Within ωB97M-V/SMD//B3LYP-D4, the second transition state in the aqueous oxidation of the Al-Sb bond of Al(OH)2(H2O)-SbH2 (a cluster model of AlSb) by H2O2 (3 further explicit waters, etchant at 1 mol/L, multistep oxidation; at this point: 3 H transfers) is found to have a Al-Sb Wiberg bond order (bond to the leaving group) of 0.78, an intrinsic atomic orbital charge on the central Al of 1.21 e and an intrinsic atomic orbital charge on the leaving Sb of -0.15 e.
TS2 (Al(OH)₂(H₂O)-SbH₂ + HCl, Al–Sb cleavage, AlSb cluster model, aq.) (3 further explicit waters, etchant at 1 mol/L, its parts already together, a path on which the metal first binds the new group; at this point: Al-Sb breaks) was studied in ωB97M-V/SMD//B3LYP-D4, where its Al-Sb Wiberg bond order (bond to the leaving group) equals 0.22, its intrinsic atomic orbital charge on the central Al equals 1.35 e and its intrinsic atomic orbital charge on the leaving Sb equals -0.49 e.